First-principles data

When BaSrHf2Te6 (barium strontium hafnium telluride) (space group P2_1/m) is calculated with r²SCAN+rVV10, the atomic volume is 32.4 Å³ per atom.

We ran the learned potential PET-OMATPES, at its own relaxed structure and not DFT's on BaFe5As3 (space group P21/m) and found that its MLIP-relaxed volume is 17.67 Å³ per atom, its MLFF-predicted E_form after MLFF relaxation is -0.285 eV/atom and its energy relative to competing phases from a machine-learning potential at its own optimized geometries is 73 meV atom⁻¹.